Simulation summary

Formula & Symmetry & Method & Result \\
\hline
VNi$_4$Pt$_4$ & I4/mmm, No. 139 & DFT-r2SCAN & electrons per atom (filled shells, V 3d) 3.8; band centre from the Fermi level (filled shells, V 3d) -3.09 eV; electrons per atom (filled shells, Ni 3d) 8.8; band centre from the Fermi level (filled shells, Ni 3d) -2.12 eV; electrons per atom (filled shells, Pt 5d) 9.0; band centre from the Fermi level (filled shells, Pt 5d) -3.91 eV \\
monoammonium arsenate & I$\bar{4}$2d, No. 122 & DFT-r2SCAN & hole mass (in the ab plane) 32 m_e; hole mass (along c) 12 m_e \\
Fe$_2$Pd$_2$Au & C2/m, No. 12 & DFT-r2SCAN & states at the Fermi level 0.50 per eV per atom \\
FePt$_2$Cu & Pmmm, No. 47 & DFT-r2SCAN & log moment slope with log volume 0.36; hydrostatic bulk modulus 218 GPa \\
Zr$_2$NbBi & P4/mmm, No. 123 & DFT-r2SCAN & states at Fermi level with spin-orbit coupling 0.60 per eV per atom \\
K2ZrS3 & Cmcm & r²SCAN+rVV10 & mean Bader basin volume (K) 22.6 Å³; mean Bader basin volume (Zr) 13.8 Å³; mean Bader basin volume (S) 37.1 Å³ \\
WFe$_2$Zn & Fm$\bar{3}$m, No. 225 & DFT-r2SCAN & permittivity at 633 nm (ε1) 4.7; permittivity at 633 nm (ε2) 26 \\
Ca$_6$ZnIn$_3$ & P2$_1$/m, No. 11 & DFT-r2SCAN & mean Bader basin volume (Ca) 17.3 Å³; mean Bader basin volume (Zn) 45.8 Å³; mean Bader basin volume (In) 48.0 Å³ \\
NiRh$_2$Ir$_3$ & C2/c, No. 15 & DFT-r2SCAN & volume 14 Å³/atom \\
Ag$_2$ClF$_2$ & Fddd, No. 70 & DFT-HSE06 & computed least direct gap 0.96 eV \\
YCo$_4$Al & P$\bar{6}$m2, No. 187 & DFT-r2SCAN & elastic constant (C11) 201 GPa; elastic constant (C12) 101 GPa; elastic constant (C13) 90.6 GPa; elastic constant (C33) 255 GPa; elastic constant (C44) 69.5 GPa \\
ZrTeSe$_4$ & P2/m, No. 10 & r²SCAN+rVV10 & computed band gap 0.9 eV \\
Y3Ag2Al7 & R-3m & DFT-r2SCAN & volume 19 Å³/atom \\
BiF$_4$ & I4$_1$/amd, No. 141 & DFT-r2SCAN & plasma frequency 1.26 eV; rms Fermi velocity 2.82 ×10⁵ m/s; resistivity times mean free path 93.6 ×10⁻¹⁶ Ω m²; lowest plasma frequency 0.75 eV; highest plasma frequency 1.44 eV; resistivity times mean free path along best axis 77.4 ×10⁻¹⁶ Ω m² \\
RbInPo2 & I4/mcm & r²SCAN+rVV10 shifted to the HSE06 gap & computed onset above band gap 0.64 eV; onset of direct absorption at 10 per μm 2.30 eV; direct absorption at 589 nm 3.4 per μm; efficiency of an ideal solar cell 0.5 μm thick by direct absorption 14.3 % \\
TaPd$_5$Pt$_2$ & Pbam, No. 55 & DFT-r2SCAN & computed band gap with spin-orbit coupling 0.00 eV \\